Computed values

1. 4H-silicon carbide, silicon-site phosphorus complexed with silicon-site beryllium, 4H polytype, charge 0, spin 1/2, on the hexagonal site of Si and the quasi-cubic site of Si, about C1 symmetry, nucleus: P with 4 C at 1.78 to 1.84 Å, part of the defect, 4.51 Å from the atom with the most spin: PBEsol on HSE06 geometries (remark: the isotropic part lacks core polarization; in a test radical the isotropic part was over 25% off the all-electron value) isotropic ³¹P hyperfine coupling constant 0.11 MHz, ³¹P anisotropic hyperfine coupling constant b (A∥ = a + 2b) 0.96 MHz
2. wurtzite AlN (P63mc), Co on Al's site, charge 0, spin 2, about Cs symmetry, nucleus: Co with 4 N at 1.93 to 1.96 Å, part of the defect and with the most spin: HSE06 (remark: transition-metal guests' couplings missed their lab check; the orbital term is left out, and may be large) one-third of the trace of the ⁵⁹Co hyperfine tensor -129 MHz, ⁵⁹Co anisotropic HFCC T (A∥ = a_iso + 2T) 44.3 MHz
3. anatase TiO2 (I41/amd) with Ta on 6.25% of the Ti sites (1.8×10²¹ cm⁻³), periodic array of neutral dopants, at the undoped r2SCAN lattice, no spin-orbit coupling: LAK on r2SCAN geometries (remark: not checked against measurements) EF relative to the CB edge (undoped host, rigid bands, equal number of added electrons) 0.437 eV, rigid-band DOS at EF of the host at the same n-type carrier concentration 8.8e+21 per eV per cm³
4. amorphous mixed oxide of indium, gallium and zinc in the atomic proportions 2:1:3, 13 non-hydroxyl O atoms (those within 4 Å of the defect) at interstitial H (charge -1; as a hydroxyl; nearest metals Zn at 2.2 Å, In at 2.4 Å, In at 2.6 Å, Zn at 2.7 Å and Zn at 2.8 Å): r2SCAN (remark: not checked against measurements; a learned potential made the glass; it may ionize in a larger cell; metals trap two of the electrons, and in HSE06 such forms are almost never as stable as charge +1; without the cell's charged background, about 0.2 eV higher per unit of positive charge) average initial-state O 1s BE shift vs. the same atoms in the defect-free cell -0.10 eV
5. gas-phase dissociative electron attachment e⁻ + CrO2(OH)(OiPr) → CrO(OH)(OiPr) + O⁻: r2SCAN-D4//ωB97X-D3(BJ) (remark: not checked against measurements; the double hybrid and the other functionals disagree) reaction threshold energy from thermochemistry at 0 K 3.75 eV
6. cubic Sc2O3 (Ia-3), Nb on Sc's site, on the 8a site with 6 O neighbours at a mean 2.12 Å: r2SCAN niobium Bader net charge at a total defect charge of +2 2.90 e, niobium Bader net charge at a total defect charge of +1 2.50 e, niobium Bader net charge at a total defect charge of 0 2.07 e, niobium Bader net charge at a total defect charge of -1 1.66 e, niobium Bader net charge at a total defect charge of -2 1.39 e
7. adsorbate-free amorphous Al2O3, ligand transfer O* + NbCl5 → O-NbCl4* + Cl*, which hands Cl to a top Al atom (originally bonded to 3 O), 1.11 nm^2 surface supercell: RPBE//r2SCAN+rVV10 (remark: not checked against measurements; a higher saddle may lie on the way; a ligand has nearly transferred in the adsorbed state; one patch of a glass that a learned potential made) intrinsic activation energy (relative to the adsorbed reactant) 0.98 eV
8. a Si dangling bond (backed by three O) near the interface of SiO2 on Si(001) (model 3), 3.6 Å into the amorphous SiO2 from interface 2, total charge 0, reaction: Si• + H2O → Si-OH + H: r2SCAN (remark: one path at one site in one model; the bonds that change differ from those named; the products have a lower arrangement; not checked against measurements) relative energy of the final state (zero: separated neutral dangling bond and H2O gas molecule) -0.71 eV
9. the gas-phase ligand exchange WO(CH3)2F2 + Al(CH3)3 → WO(CH3)3F + Al(CH3)2F: ωB97X-D3(BJ) ΔSTS (298 K, 1 bar, singlet, step 2 of 2, vs. separated reactants) -195.6 J/(mol K), ΔZPE‡ relative to separated reactants (singlet path, step 2 of 2) 11.4 kJ mol⁻¹
10. amorphous mixed oxide of indium, gallium and zinc in the atomic proportions 2:1:2, O atom (bonded to 2 In and 2 Zn; 3.38 Å from the defect) at an O vacancy holding two H (charge 0; as two H on metals; the missing O was bonded to 3 In and 1 Zn; nearest metals In at 2.0 Å, Zn at 2.1 Å, In at 2.2 Å, In at 2.3 Å and Zn at 3.6 Å): r2SCAN (remark: such values missed their lab check; a learned potential made the glass; the sign means little, as η is near 1) ¹⁷O quadrupole coupling C_Q (eQV_zz/h) 2.20 MHz, electric-field-gradient (EFG) asymmetry η 0.96
11. α-cristobalite SiO2(101) at a hydroxyl coverage of 4.9 nm⁻² (one OH per silanol Si), reaction O-SiH(NMe2)2* + OH → O-SiH(NMe2)(NMeCH2)* + H2O (hydrogen abstraction by a radical; following O-H* + SiH(NMe2)3 → O-SiH(NMe2)2* + HNMe2; the grafted Si is bonded to one O of the surface), slab area 1.63 nm² per cell: r2SCAN+rVV10 calculated thin-slab band gap including surface states before the reaction 4.43 eV, calculated electronic gap of the thin slab model with its surface states following the reaction and release of any volatile product 2.29 eV
12. intermediate of the gas-phase ligand exchange MoHCp(CO)3 + AlCl3 → MoHCl(CO)3 + AlCpCl2, singlet state, old and new bonds both present: ωB97X-D3(BJ) Al–C distance (bond formed in the reaction) 2.00 Å, Al–C Mayer BO (bond made in the reaction) 1.05
13. Hf (P63/mmc), in tension along [10-10], other stresses relaxed: r2SCAN (remark: not checked against measurements; approximate; only a few wavevectors were tested) Cauchy stress at the first lattice instability (soft-phonon type) 8.23 GPa, tensile engineering strain at first instability 6.3 %
14. 10-cation-layer free-standing (11-20) slab of hexagonal wurtzite ZnO (P63mc), each face losing 1 O per 29 Å² and gaining 2 Cl for every O lost: r2SCAN+rVV10 (remark: not checked against measurements; the k-mesh can miss a band edge) χ (bulk CBM, two-surface average) 5.34 eV
15. clean GaAs(110) slab, surface Ga atom (bonded to 3 As, and to N of the adsorbate; 0.4 Å below the adsorbate-free surface's top heavy atom) beside intact adsorbed NH3, surface coverage 0.74 nm⁻²: PBEsol ΔSCF on r2SCAN+rVV10 geometries (remark: its lab check passed, but had no case like this; its calibration, in a metal, may not carry over) Ga 2p3/2 BE (vs. E_vac of the adsorbate-free surface, one-point calibration to experiment) 1121.74 eV
16. Ga_W in a-Ru46W28N26, average over sites: RPBE on r2SCAN geometries (remark: not checked against measurements; a learned potential made the glass; some hops end in hardly any well; only 2 sites gave a value; sites were chosen for an easy hop of the host's atom) vacancy-mediated migration barrier into an adjacent W vacancy 0.48 eV
17. cubic diamond (carbon), tin at a substitutional site complexed with boron at a substitutional site, charge 0, spin 1/2, about C3v symmetry, nucleus: C with 4 C at 1.52 to 1.54 Å, 3.62 Å from the atom with the most spin, mean of 3 alike: DD-PBE0 on HSE06 geometries ¹³C Fermi contact term a 14.2 MHz, axial component b of the carbon-13 hyperfine tensor (A∥ = a + 2b) 2.21 MHz, Voronoi spin population of the atom 0.016 electrons
18. InAl3P4 (No. 215), phosphorus-site iodine, ordered structure, atoms exchanged with the bulk elements: rev-vdW-DF2 with HSE06 band edges (remark: not converged with the cell's size; not checked against measurements) defect formation energy E^f for a mid-gap Fermi level 1.91 eV, q minimizing the formation energy E_f(q) at EF = Eg/2 above the VBM 2 e
19. gaseous RhO, name: rhodium monoxide: binary-encounter-Bethe (BEB) theory on G0W0 levels//ωB97X-D3(BJ) (remark: not checked against measurements) electron-impact total ionization cross section (TICS) at 10 eV 0.285 Å², electron-impact total ionization cross section (TICS) at 12 eV 0.998 Å², electron-impact total ionization cross section (TICS) at 15 eV 2.24 Å², electron-impact total ionization cross section (TICS) at 20 eV 4.07 Å², electron-impact total ionization cross section (TICS) at 30 eV 6.29 Å², electron-impact total ionization cross section (TICS) at 50 eV 8.08 Å²
20. amorphous In-Zn oxide (In:Zn = 2:1), O atom (bonded to 2 In and 2 Zn at 1.91 to 2.24 Å), defect-free, quenched sample 7: r2SCAN with semicore states (remark: such values missed their lab check; a learned potential made the glass) ¹⁷O quadrupole coupling C_Q (eQV_zz/h) 2.39 MHz
21. Ru(Me-amd)2(CO)2 adsorbed on Al-terminated RuAl(100), Me-amd: N,N'-dimethylacetamidinate: rev-vdW-DF2 (remark: this method missed its lab check on binding energies) free energy of adsorption with harmonic vibrational contributions at 300 °C and 10 Pa -0.08 eV, free energy of adsorption with harmonic vibrational contributions at 400 °C and 10 Pa 0.28 eV
22. surface reaction SiHCl3* → SiCl3* + H* on silicon-terminated CoSi2(111) precovered with 3.4 acac/nm², 1.49 nm² cell, acac: acetylacetonate: rev-vdW-DF2 (remark: this method missed its lab check on clean surfaces' barriers; the layer rearranges into a lower form than its reference; the layer has a lower arrangement that the search missed; counts from the reactant's rearranged layer; the barrier may be too low, as DFT didn't follow the whole path; a lower path may have been missed) barrier height from the adsorbed reactant to the transition state 2.14 eV
23. amorphous In-Zn oxide (In:Zn = 1:3), Zn atom (bonded to 4 O; 3.81 Å from the defect) at an O vacancy (charge 0; the missing O was bonded to 1 In and 3 Zn; nearest metals Zn at 1.5 Å, Zn at 1.5 Å, In at 2.1 Å, Zn at 2.5 Å and Zn at 3.0 Å): LAK on r2SCAN geometries (remark: such values missed their lab check; a learned potential made the glass; it may ionize in a larger cell) ⁶⁷Zn NQCC (C_Q) -22.7 MHz
24. free monolayer of h-BN, recoil ejection of N from the surface, kick 50° from the outward normal at a random open azimuth to the N atom, which has 3 N-B bonds to the surface and is outermost, 4.06 nm² cell at 0 K, one trajectory after a recoil of 21.58 eV: r2SCAN molecular dynamics ΔE_pot(t = 5.01 fs) 6.15 eV, ΔE_pot(t = 9.82 fs) 10.01 eV, ΔE_pot(t = 14.78 fs) 11.78 eV, ΔE_pot(t = 20.58 fs) 13.63 eV, ΔE_pot(t = 27.78 fs) 16.22 eV, ΔE_pot(t = 37.45 fs) 17.42 eV